Simulation summary

## gas-phase protolysis Co(tmeda)Cl2 + N2H4 → Co(NH2NH)(tmeda)Cl + HCl, tmeda: tetramethylethylenediamine
PW6B95-D3(BJ)//ωB97X-D3(BJ) results
remark: the same calculation in ωB97M-V missed its lab check on transition metals' reaction enthalpies
reaction enthalpy at 298 K: 125.7 kJ/mol

## MoNF5* → MoF5* + N* on the Mo/N-terminated β-Mo2N(001) surface
optB88-vdW//rev-vdW-DF2 results
remark: the same calculation in rev-vdW-DF2 missed its lab check
activation barrier from the adsorbed reactant: 0.68 eV

## Au5K3Tl (space group Imma), geometry optimized at the r²SCAN level, axis convention a < c < b
DFT-PBEsol results
mean Fermi velocity: 5.00 ×10⁵ m/s

## monoclinic HfO2, Ti_Hf-V_O pair, charge +1, spin 1/2, on the O site with 3 Hf at a mean 2.08 Å, about C1 symmetry, nucleus: O with 2 Hf at 2.00 to 2.10 Å and 1 Ti at 2.11 Å, 2.11 Å from the atom with the most spin
DFT-HSE06 results
principal ¹⁷O hyperfine value (smallest in size): -0.95 MHz
principal ¹⁷O hyperfine value (middle in size): 4.89 MHz
principal ¹⁷O hyperfine value (largest in size): 7.36 MHz
core-polarization part of the isotropic ¹⁷O hyperfine coupling: -0.56 MHz

## Ge6Rh7Sc4 (space group Im-3m), cell and coordinates from the r²SCAN meta-GGA
r²SCAN with spin–orbit coupling + Boltzmann transport with a constant mean free path results
remark: not checked against measurements
transverse orbital magnetoresistance Δρ/ρ (averaged over three axes, with field times mean free path at 100 T nm): 2.3 %
transverse orbital magnetoresistance Δρ/ρ (averaged over three axes, with field times mean free path at 1000 T nm): 53 %
longitudinal orbital magnetoresistance Δρ/ρ (averaged over three axes, with field times mean free path at 100 T nm): 1.2 %
longitudinal orbital magnetoresistance Δρ/ρ (averaged over three axes, with field times mean free path at 1000 T nm): 19 %

## hydrolytic cleavage of the hafnium–oxygen bond of the HfO2 model compound Hf(OH)3-OHf(OH)3 by H3O⁺ in aqueous acid, 1 further explicit water, etchant at 1 mol/L, hydrolysis
B3LYP-D4/C-PCM results
remark: this method missed its lab check; the metal has fewer neighbors than in many solids, so may react far more easily than its film; the metal may hold too few waters; with so few waters the separated reactants lie too high, so the etchant seems too reactive; ωB97M-V's barriers on metals are below measured ones; forms with a further bridge, which can be much lower, were left out
Gibbs energy rise at 25 °C (between the two points that set ωB97M-V's barrier): 45.4 kJ/mol

## diamond (C), C_i, charge +1, spin 1/2, about D2 symmetry, nucleus: C with 4 C at 1.41 to 1.58 Å, 1.41 Å from the atom with the most spin, mean of 4 alike
r²SCAN on HSE06 geometries results
remark: in a test radical the isotropic part was over 25% off the all-electron value
isotropic ¹³C hyperfine coupling a: 19.9 MHz
axial ¹³C hyperfine coupling b (A∥ = a + 2b): 3.96 MHz

## bare Ru(0001) slab, inhibitor layer of chlorotrimethylsilane (bound by SiMe3Cl → SiC3H8Cl* + ½ H2), supercell area of 1.57 nm²
rev-vdW-DF2//r²SCAN+rVV10 results
remark: r2SCAN+rVV10 missed its lab check on layers' densities and losses; a denser layer of further products may form; a molecule has in effect broken; another form might fill its gaps
saturation coverage (until sites run out or further molecules gain over 0.7 eV less than the first): 1.9 molecules per nm²

## HfO4Zr (space group Pc), S_O, polar orthorhombic polymorph, (001) planes occupied alternately by hafnium and zirconium, defect of net charge 0 at the oxygen position 2.04 to 2.14 Å from 2 Hf and 2.17 Å from 1 Zr
DFT-r2SCAN results
Bader charge of Hf (mean over 2 atoms 2.4 Å from the defect's centre): 2.55 e
Bader charge of Zr (one atom 2.5 Å from the defect's centre): 2.58 e
Bader charge of O (one atom 2.6 Å from the defect's centre): -1.34 e
Bader charge of O (one atom 2.7 Å from the defect's centre): -1.32 e
Bader charge of O (mean over 3 atoms 2.8 Å from the defect's centre): -1.32 e
Bader charge of O (mean over 2 atoms 3.0 Å from the defect's centre): -1.33 e

## wurtzite CdS (space group P63mc), interstitial C
r²SCAN+rVV10 with HSE06 band edges results
remark: a lower state may be missing; such peaks were too low in GaN
emission peak if radiative (hole capture at charge 0): 0.88 eV

## substrate-free ZrO2 film 8 cation layers thick, cut parallel to the (112) plane of the tetragonal P42/nmc crystal, indexed with a = 3.6 Å, b = 3.6 Å, c = 5.2 Å, 1 × (O → 2 F) per 37 Å² surface cell on each side
one-shot HSE06 on r²SCAN+rVV10 orbitals and geometries results
remark: not checked against measurements
energy of the crystal that it was cut from relative to the bulk monoclinic (P21/c) phase: 96.6 meV per cation

## α-Al2O3, Co_Al, isotropic average, defect density 1e20 cm-3, -1 charge state, 3 unpaired spins, electron-phonon scattering not included
PBEsol (partly with r²SCAN force constants) + T-matrix and Boltzmann transport results
remark: the same calculation in r2SCAN missed its lab check on dopants that give free carriers; leaves out scattering by the defect's spin or reorientation
lattice thermal conductivity at 300 K (with only the defect's mass change): 33.3 W/(m K)

## methylated amorphous SiO2 with 2.8 Si-CH3/nm² and 1.4 OH/nm² (model of SiOCH), reaction O-[C4H12NSi]* + Ta(NMe2)5 → O-Ta(NMe2)4* + [C4H12NSi]NMe2 (Ta(NMe2)5 = pentakis(dimethylamido)tantalum) at a full inhibitor layer of bis(dimethylamino)dimethylsilane (bound by SiMe2(NMe2)2 + H* → SiC4H12N* + C2H7N; 0.7 per nm²), lateral cell area 1.45 nm², under 10 Pa of gas
transition-state theory on optB88-vdW//r²SCAN+rVV10 results
remark: not checked against measurements; a higher saddle may lie on the way; from a constrained structure, not a true saddle; one patch of a glass that a learned potential made; the slab may have a lower form; with estimated vibrations
log10 of the rate constant of the reaction from the adsorbed state in s⁻¹ (250 °C): -15.4

## gas-phase dissociative ionization e⁻ + Sn(iPr)(NMe2)3 → Sn(NMe2)3 + iPr⁺ + 2 e⁻
r²SCAN-D4//ωB97X-D3(BJ) results
remark: not checked against measurements
thermochemical threshold energy at 0 K: 9.24 eV

## amorphous In-Ga-Zn oxide (In:Ga:Zn = 1:1:2), Zn atom (neighbours O at 1.88, 1.88 and 1.97 Å; nearest metal Zn at 2.84 Å; 2.76 Å from the defect) at an O vacancy (charge +2; the missing O was bonded to 1 In and 3 Zn; nearest metals In at 2.1 Å, Zn at 2.3 Å, Zn at 2.5 Å, Zn at 2.8 Å and Ga at 3.4 Å)
r²SCAN ΔSCF results
remark: not checked against measurements; a learned potential made the glass; without the cell's charged background, about 0.2 eV higher per unit of positive charge
core-level Zn 2p binding-energy shift (relative to its element's mean in the defect-free film): 0.66 eV

## carbon-depositing step CCHCHCC* → CHCHCC* + C* on the (111) face of molybdenum
harmonic transition-state theory on r²SCAN+rVV10//rev-vdW-DF2 results
remark: the same calculation in rev-vdW-DF2 missed its lab check on barriers; a much lower path may exist
log10 of the forward rate constant in s⁻¹ (200 °C): 0.7
log10 of the forward rate constant in s⁻¹ (300 °C): 2.9
log10 of the forward rate constant in s⁻¹ (400 °C): 4.4
log10 of the backward rate constant in s⁻¹ (300 °C, per site at unit coverages): 2.2

## amorphous InGaZnO4 (cooled at 270 K/ps), O atom (bonded to 2 In, 1 Ga and 1 Zn; 3.04 Å from the defect) at an O vacancy holding one H (charge -1; as H on metal; the missing O was bonded to 2 In and 1 Ga; nearest metals Zn at 1.7 Å, In at 2.0 Å, In at 2.5 Å, Zn at 3.0 Å and Ga at 3.5 Å)
DFT-r2SCAN results
remark: such values missed their lab check; a learned potential made the glass; it may ionize in a larger cell; metals trap two of the electrons, and in HSE06 such forms are almost never as stable as charge +1
quadrupole coupling C_Q of ¹⁷O: 1.63 MHz
field-gradient asymmetry η: 0.38

## unimolecular gas-phase decomposition of AlCl2(SH) to AlCl2 + SH
r²SCAN-D4//ωB97X-D3(BJ) results
remark: not checked against measurements
bond dissociation energy at 0 K: 3.85 eV

## RuF4 adsorbed at the Ru/Si-terminated (110) face of CsCl-type RuSi
optB88-vdW//rev-vdW-DF2 results
remark: the same calculation in rev-vdW-DF2 missed its lab check
adsorption energy (negative if bound): -4.17 eV
formation energy (against Ru(s), HF(g) and H2(g)): -0.45 eV

## the gas-phase oxidative addition CuI + H2 → CuH2I
transition-state theory with Eckart tunneling on ωB97M-V//ωB97X-D3(BJ) results
remark: this method missed its lab check on rates; needs a change of spin, so may be far slower; may be far slower at low pressure; a path in another spin may be far faster
log10 of the rate constant in cm³ molecule⁻¹ s⁻¹ (100 °C, triplet path, high-pressure limit): -56.1
log10 of the rate constant in cm³ molecule⁻¹ s⁻¹ (200 °C, triplet path, high-pressure limit): -46.4
log10 of the rate constant in cm³ molecule⁻¹ s⁻¹ (300 °C, triplet path, high-pressure limit): -40.1
log10 of the rate constant in cm³ molecule⁻¹ s⁻¹ (400 °C, triplet path, high-pressure limit): -35.5

## H3O⁺-mediated hydrolysis of the Si–N bond of the SiO_xN_y model cluster Si(OSiH3)3-NHSiH3 in water, 3 additional explicit H₂O, etchant at 1 mol L⁻¹, associative reaction path
r²SCAN-D4/SMD//B3LYP-D4 results
remark: this method missed its lab check; ωB97M-V's Si-N barriers are far below those from measured etch rates
Gibbs energy barrier at 25 °C (largest rise from the reactants or any minimum reached first): 58.0 kJ/mol
log10 of the Eyring rate per bond in s⁻¹ (25 °C, 1 mol/L of etchant): 2.6

## a-HfO2/a-InGaZn4O7 stack, O atom (bonded to 1 H at 0.97 Å, 1 Zn at 1.98 Å and 1 Hf at 2.24 Å; bonded to the added H; 1.2 Å into the amorphous InGaZn4O7 from the interface) at an O vacancy with added NH (charge +4; 0.4 Å into the amorphous InGaZn4O7 from the interface) in a stack
DFT-HSE06 results
remark: one small model of the interface; includes a wider rearrangement of the stack; atoms move off their sites; the passivant doesn't stay bonded at the defect
intrinsic-atomic-orbital (IAO) charge of O (ground state): -0.95 e

## amorphous Ga2O3, H atom (of a hydroxyl; nearest O at 1.002 and 1.64 Å; its O has Ga at 1.87 Å (which has 4 O), Ga at 1.95 Å (5 O)) at interstitial H (charge +1; as a hydroxyl; nearest metals Ga at 2.4 Å, Ga at 2.4 Å, Ga at 2.7 Å, Ga at 2.7 Å and Ga at 2.7 Å)
LAK on r²SCAN geometries results
remark: such values missed their lab check, which had only other elements; a learned potential made the glass
quadrupole coupling C_Q of ²H: 0.181 MHz
field-gradient asymmetry η: 0.08

## Si(001) 2×1 surface without co-adsorbates, reaction CH3* + H* → CH4(g) (recombinative desorption) at the two atoms of one dimer (Ge-CH3 and Ge-H), surface supercell of 2.36 nm²
r²SCAN+rVV10 results
remark: other bonds change too; the surface rearranged as it relaxed
zero-point correction to the activation barrier: -0.09 eV
zero-point correction to the reaction energy (to the separated products): 0.01 eV

## Si2Ta (space group P6222), vacancy-mediated migration of platinum, occupying the Ta lattice site, associated with a missing Ta atom
PBEsol on r²SCAN geometries results
remark: not checked against measurements
solute-vacancy binding energy (positive if they attract): 0.30 eV

## β-N4Si3, vanadium atom occupying a silicon lattice site, growth conditions chosen to minimise the dopant's formation energy, chemical potentials of -1.68 eV (V) and -1.6 eV (Si) referenced to the elements
r²SCAN with HSE06 band edges results
remark: an unsure finite-size correction; not checked against measurements
formation energy with Fermi level at valence band top (charge -3): 16.14 eV

## InN, Co_i, at Δμ(Co) = -0.07 eV vs. the element
r²SCAN with HSE06 band edges results
remark: an unsure finite-size correction; a lower state may be missing; not checked against measurements
formation energy with Fermi level at valence band top (charge +3): 0.35 eV
formation energy with Fermi level at valence band top (charge +2): 0.41 eV
formation energy with Fermi level in mid gap: 1.08 eV

## CoSi2 (space group Fm-3m), free-standing wire, 0.6 nm across and running along [100],, longitudinal transport at 300 K, one 12-atom Co4Si8 unit per period
RPBE on rescaled r²SCAN geometries results
remark: not checked against measurements; partly reconstructed from the ideal cut
ballistic conductance (Fermi level shifted by -0.2 eV): 1.80 G₀
ballistic conductance (Fermi level shifted by -0.1 eV): 1.72 G₀
ballistic conductance (Fermi level shifted by +0.1 eV): 0.900 G₀
ballistic conductance (Fermi level shifted by +0.2 eV): 0.940 G₀

## otherwise H-terminated Ge(001)-(2×1), reaction SiH2* → Si* + H2(g) (elimination from an adsorbed fragment; the group's H leaves with one of its own H atoms) bridging neighbouring atoms of two dimers in one row (Ge and Ge), surface supercell of 2.56 nm²
HSE06-D3(BJ)//r²SCAN+rVV10 results
remark: not checked against measurements
reaction energy (to the separated products): 1.27 eV
reaction energy (to the adsorbed products, before desorption): 1.23 eV
desorption energy of the gaseous product: 0.04 eV

## AlRu (space group Pm-3m), (110)[001] shear loading, all other σij = 0
DFT-r2SCAN results
remark: not checked against measurements; run without spin, though a magnetic state lies lower at the highest stress; approximate; only a few wavevectors were tested
true stress at the first instability (by a soft phonon): 17.9 GPa
engineering shear strain at the first instability: 18.3 %

## isolated system of one neutral tellurium atom and one neutral gold atom, lowest electronic state found, classical scattering, repulsive part of the potential, vs. center-of-mass energy
scalar-relativistic PBE0 results
remark: not checked against measurements
momentum-transfer cross section (at 100 eV): 5.77 Å²
momentum-transfer cross section (at 300 eV): 3.86 Å²
momentum-transfer cross section (at 1000 eV): 2.25 Å²
momentum-transfer cross section (at 3000 eV): 1.26 Å²

## MgNi2Sn (space group Fm-3m)
DFT-PBEsol results
remark: not checked against measurements
electron-phonon coupling constant λ: 0.316
transport electron-phonon coupling constant λ_tr: 0.357
logarithmic average phonon energy ω_log: 12.9 meV